Simulation summary

β-Ga2O3 (C2/m) with I on 2.78% of the O sites (1.6×10²¹ cm⁻³), periodic array of neutral dopants, site beside 3 Ga (1 of them tetrahedral), at the undoped r2SCAN lattice, no spin-orbit coupling
functional: LAK on r2SCAN geometries
remark: the same calculation in HSE06 missed its lab check; forms that distort the whole host were lower
optical effective mass of the electrons: 0.482 m_e
unscreened plasma energy: 2.13 eV

GaN (hexagonal, P63mc) with 6.25% Sn occupancy on the Ga site (2.7×10²¹ cm⁻³), neutral dopants on a regular lattice, r2SCAN cell of the dopant-free crystal, SOC off
functional: TASK on r2SCAN geometries
remark: the same calculation in HSE06 missed its lab check; the mass is rough, as the band is strongly mixed
optical effective mass of the electrons: 0.713 m_e
unscreened plasma energy: 2.30 eV

Ia-3 phase of In2O3 with niobium incorporated at 3.12% of its indium sites (9.5×10²⁰ dopants per cm³), periodically repeated neutral dopants, site with 6 O neighbors and point symmetry 2, r2SCAN lattice constants of the pristine host, no SOC
functional: r²SCAN
remark: the same calculation in HSE06 missed its lab check; another form is close in energy, and other methods may prefer it; the mass is rough, as the band is strongly mixed
optical effective mass of the electrons: 0.621 m_e
unscreened plasma energy: 2.06 eV

SiGe (F-43m) with Bi on 3.7% of the Si sites (8.7×10²⁰ cm⁻³), ordered alloy, periodic array of neutral dopants, at the undoped r2SCAN lattice, no spin-orbit coupling
functional: LAK on r2SCAN geometries
remark: the same calculation in HSE06 missed its lab check
optical effective mass of the electrons: 0.406 m_e
unscreened plasma energy: 1.72 eV

substitutional Ge_(1−x)As_x (Fd-3m, x = 3.12%, [As] = 1.4×10²¹ cm⁻³), neutral dopants in a periodic supercell, undoped r2SCAN lattice parameters, without SOC, CBM taken at L
functional: TASK on r2SCAN geometries
remark: the same calculation in HSE06 missed its lab check; the sampled k-points may miss some valleys
optical effective mass of the electrons: 0.197 m_e
unscreened plasma energy: 3.09 eV

3C-SiC (F-43m) with Bi on 1.56% of the C sites (7.6×10²⁰ cm⁻³), periodic array of neutral dopants, at the undoped r2SCAN lattice, no spin-orbit coupling
functional: HSE06 on r2SCAN geometries
remark: this method missed its lab check
optical effective mass of the electrons: 0.324 m_e
unscreened plasma energy: 1.79 eV

3C polytype of SiC (F-43m) with antimony substituting for 6.25% of the carbon at a dopant density of 3.0×10²¹ cm⁻³, neutral dopants on a regular lattice, r2SCAN cell of the dopant-free crystal, SOC off
functional: r²SCAN
remark: the same calculation in HSE06 missed its lab check
optical effective mass of the electrons: 0.403 m_e
unscreened plasma energy: 3.22 eV

rhombohedral InGaZnO4 (R3m) with Y substituting for 25% of the Zn (3.1×10²¹ dopants per cm³), crystalline, Ga and Zn in distinct layers, ordered neutral dopants, lattice constants fixed at pristine r2SCAN values, SOC neglected
functional: HSE06 on r2SCAN geometries
remark: this method missed its lab check
optical effective mass of the electrons: 0.613 m_e
unscreened plasma energy: 2.63 eV

rhombohedral InGaZnO4 (R3m) with H substituting for 6.25% of the O (3.1×10²¹ dopants per cm³), crystal with Ga and Zn in separate layers, periodic array of neutral dopants, site beside 1 Ga and 3 Zn, at the undoped r2SCAN lattice, no spin-orbit coupling
functional: HSE06 on r2SCAN geometries
remark: this method missed its lab check
optical effective mass of the electrons: 0.759 m_e
unscreened plasma energy: 2.36 eV

InGaZnO4 (R3m) with Ti on 25% of the Zn sites (3.1×10²¹ cm⁻³), crystal with Ga and Zn in separate layers, periodic array of neutral dopants, at the undoped r2SCAN lattice, no spin-orbit coupling
functional: TASK on r2SCAN geometries
remark: the same calculation in HSE06 missed its lab check; dopant states pin the Fermi level, so the carrier count is an estimate
optical effective mass of the electrons: 0.619 m_e
unscreened plasma energy: 2.23 eV

arsenic-doped SnO2 (space group P42/mnm) with 6.25% of the tin substituted (1.7×10²¹ dopant atoms/cm³), neutral dopants on a regular lattice, r2SCAN cell of the dopant-free crystal, SOC off
functional: r²SCAN
remark: the same calculation in HSE06 missed its lab check; the mass is rough, as the band is strongly mixed
optical effective mass of the electrons: 0.474 m_e
unscreened plasma energy: 2.24 eV

β-Ga2O3 (C2/m) containing H_O defects at 9.5×10²⁰ cm⁻³ (1.67% of all O sites), ordered array of neutral impurities, 3 nearest-neighbor Ga of which 1 tetrahedral, pure host's r2SCAN lattice, local symmetry C_s, spin-orbit coupling neglected
functional: LAK on r2SCAN geometries
remark: the same calculation in HSE06 missed its lab check; another form is close in energy, and other methods may prefer it
optical effective mass of the electrons: 0.522 m_e
unscreened plasma energy: 1.59 eV

rhombohedral InGaZnO4 (R3m) with Ta substituting for 25% of the Zn (3.1×10²¹ dopants per cm³), crystalline, Ga and Zn in distinct layers, ordered neutral dopants, lattice constants fixed at pristine r2SCAN values, dopant site symmetry m, SOC neglected
functional: HSE06 on r2SCAN geometries
remark: this method missed its lab check; another form is close in energy, and other methods may prefer it
optical effective mass of the electrons: 0.732 m_e
unscreened plasma energy: 3.40 eV

3C polytype of SiC (F-43m) with tellurium substituting for 6.25% of the silicon at a dopant density of 3.0×10²¹ cm⁻³, neutral dopants on a regular lattice, r2SCAN cell of the dopant-free crystal, SOC off
functional: LAK on r2SCAN geometries
remark: the same calculation in HSE06 missed its lab check
optical effective mass of the electrons: 0.487 m_e
unscreened plasma energy: 4.14 eV

SiGe (F-43m) with Bi on 0.926% of the Si sites (2.2×10²⁰ cm⁻³), ordered alloy, periodic array of neutral dopants, at the undoped r2SCAN lattice, no spin-orbit coupling
functional: LAK on r2SCAN geometries
remark: the same calculation in HSE06 missed its lab check
optical effective mass of the electrons: 0.321 m_e
unscreened plasma energy: 0.966 eV

rhombohedral InGaZnO4 (R3m) with Ti substituting for 11.1% of the Ga (1.4×10²¹ dopants per cm³), crystalline, Ga and Zn in distinct layers, ordered neutral dopants, lattice constants fixed at pristine r2SCAN values, SOC neglected
functional: LAK on r2SCAN geometries
remark: the same calculation in HSE06 missed its lab check; the mass is rough, as the band is strongly mixed
optical effective mass of the electrons: 0.595 m_e
unscreened plasma energy: 1.78 eV